{"compound": "InGa2PSb2", "space_group": "P3m1", "method": "PBEsol", "formation energy [eV/atom]": -0.14}
{"compound": "Au3CuSn4", "space_group": "P2/m", "method": "PET-OMAD-S (machine-learned potential)", "formation energy [eV/atom]": -0.17}
{"compound": "NaBiTeSe", "space_group": "P3m1", "system": "superlattice with a 4 + 4 repeat", "method": "PBE", "formation energy [eV/atom]": -0.49}
{"compound": "A15 trivanadium silicide", "space_group": "Pm-3n", "method": "PBEsol", "formation energy [eV/atom]": -0.51, "experiment": "formation enthalpy = -154.9 kJ/mol (cubic)"}
{"compound": "HfWN2", "space_group": "P-6m2", "method": "PBEsol", "formation energy [eV/atom]": -1.10}
{"compound": "NaLiSb2Se4", "space_group": "P2_1/m", "system": "superlattice with a 2 + 2 repeat", "method": "PBE", "formation energy [eV/atom]": -0.62}
{"compound": "Cu6PdRhN2", "space_group": "P4/mmm", "system": "superlattice with a 2 + 2 repeat", "method": "MACE-MPA-0 (machine-learned potential)", "formation energy [eV/atom]": 0.21}
{"compound": "Ag2InSn", "space_group": "P2/c", "system": "superlattice with a 4 + 4 repeat", "method": "PET-OMat-S (machine-learned potential)", "formation energy [eV/atom]": 0.02}
{"compound": "lithium monoboride", "space_group": "P6_3/mmc", "method": "PET-OMat-S (machine-learned potential)", "formation energy [eV/atom]": -0.16}
{"compound": "Ti2Te2P", "system": "sheet", "method": "rev-vdW-DF2", "formation energy [eV/atom]": -0.90}
{"compound": "CuAu-ordered GaInSb2", "space_group": "P-4m2", "method": "PBE", "formation energy [eV/atom]": -0.13}
{"compound": "Sc4AlGaN6", "space_group": "Pmmm", "system": "superlattice with a 1 + 1 repeat", "method": "PET-MAD-S 1.6+D3(BJ) (machine-learned potential)", "formation energy [eV/atom]": -1.78}
{"compound": "Ni4SiGe3", "space_group": "Pm", "method": "WC", "remark": "doubtful: it includes the strain energy of another functional's geometry", "formation energy [eV/atom]": -0.40}
{"compound": "TaMoW6", "space_group": "R-3m", "system": "1 + 1 superlattice", "method": "PET-OMAD-S (machine-learned potential)", "formation energy [eV/atom]": -0.05}
{"compound": "Sn2Ge2SeSTe2", "space_group": "P4mm", "system": "1 + 1 superlattice", "method": "r2SCAN", "remark": "doubtful: it includes the strain energy of another functional's geometry", "formation energy [eV/atom]": -0.18}
{"compound": "FeNiB2", "space_group": "Pmc2_1", "method": "PBEsol", "formation energy [eV/atom]": -0.41}
{"compound": "K2TaNbO6", "space_group": "R3m", "method": "SevenNet-l3i5 (machine-learned potential)", "formation energy [eV/atom]": -2.56}
{"compound": "MgSeO", "space_group": "R3m", "method": "PBE", "remark": "doubtful: it includes the strain energy of another functional's geometry", "formation energy [eV/atom]": -1.10}
{"compound": "ThSiTe", "space_group": "I4/mmm", "method": "rev-vdW-DF2", "remark": "doubtful: it includes the strain energy of another functional's geometry", "formation energy [eV/atom]": -0.92}
{"compound": "platinum diselenide", "system": "sheet", "method": "PBE", "remark": "doubtful: it includes the strain energy of another functional's geometry", "formation energy [eV/atom]": -0.38}
{"compound": "Ti2Ni2SiGe", "space_group": "R3m", "system": "superlattice with a 2 + 2 repeat", "method": "PBEsol", "formation energy [eV/atom]": -0.78}
{"compound": "bismuth scandate", "space_group": "R3c", "method": "PBEsol", "formation energy [eV/atom]": -2.46}
{"compound": "tungsten(VI) oxide", "space_group": "P4/nmm", "method": "r2SCAN", "formation energy [eV/atom]": -2.30, "experiment": "WO3 (P21/c): formation enthalpy = -200.84 kcal/mol (298 K)"}
{"compound": "Hf2Zr2CN3", "space_group": "C2/m", "system": "2 + 2 superlattice", "method": "PBE", "formation energy [eV/atom]": -1.75}
{"compound": "TiTa2VC2", "space_group": "Pm", "method": "r2SCAN", "formation energy [eV/atom]": -0.68}
{"compound": "HfZrW2C2", "space_group": "P3m1", "system": "1 + 1 superlattice", "method": "PET-MAD-S 1.6 (machine-learned potential)", "formation energy [eV/atom]": -0.45}
{"compound": "TaSbNb2C2S2", "space_group": "Pmn2_1", "system": "superlattice with a 2 + 2 repeat", "method": "PBEsol", "formation energy [eV/atom]": -0.18}
{"compound": "aluminum antimonide", "space_group": "F-43m", "method": "PET-MAD-S 1.6 (machine-learned potential)", "formation energy [eV/atom]": -0.26, "experiment": "formation enthalpy = -50.2 kJ/mol"}
{"compound": "BaNi2As2", "space_group": "C2/m", "method": "PET-OMat-S (machine-learned potential)", "formation energy [eV/atom]": -0.64}
{"compound": "cubic CsSnBr3", "space_group": "Pm-3m", "method": "LDA", "formation energy [eV/atom]": -1.50}
{"compound": "orthorhombic palladium monosilicide", "method": "PET-MAD-S 1.6 (machine-learned potential)", "formation energy [eV/atom]": -0.51, "experiment": "formation enthalpy = -54 kJ/mol, or -0.28 eV/atom"}
{"compound": "MgSnO3", "space_group": "Cm", "method": "SevenNet-l3i5 (machine-learned potential)", "formation energy [eV/atom]": -1.95}